Computed values

According to rev-vdW-DF2, atomic hydrogen incorporated interstitially just below the (110)-oriented Cu surface (H areal density 1.8 nm⁻², energetically preferred site between 2.15 and 4.3 Å deep) has a height of H relative to the top atomic plane of the clean surface of -3.71 Å, a nearest-neighbor H–Cu distance of 1.83 Å and a Bader net atomic charge Q(H) of -0.21 e. At the rev-vdW-DF2 level, atomic hydrogen incorporated interstitially just below the (100)-oriented Ir surface (H: 1.7 at./nm², strongest-binding site ≤ 2.15 Å deep) (remark: the real surface reconstructs, unlike this one) shows a height of H relative to the top atomic plane of the clean surface of -1.62 Å, a nearest-neighbor H–Ir distance of 1.72 Å and a Bader net atomic charge Q(H) of 0.03 e. At the rev-vdW-DF2 level, the transition state for diffusion of H into the Mo(110) surface (1.8 H atoms/nm², between its most stable site up to 2.15 Å deep and that 2.15 to 4.3 Å deep) shows a height of H relative to the top atomic plane of the clean surface of -2.10 Å, a nearest-neighbor H–Mo distance of 1.77 Å and a Bader net atomic charge Q(H) of -0.46 e. At the rev-vdW-DF2 level, atomic hydrogen incorporated interstitially just below the (111)-oriented Rh surface (H coverage 10.6 atoms/nm² (6 per cell), most weakly bound atom at its most stable site 2.15–4.3 Å below the surface, the rest staying adsorbed) shows a height of H relative to the top atomic plane of the clean surface of -3.28 Å, a nearest-neighbor H–Rh distance of 1.92 Å, a nearest-neighbor H–H distance between this atom and the rest of the layer of 4.57 Å and a Bader net atomic charge Q(H) of -0.06 e.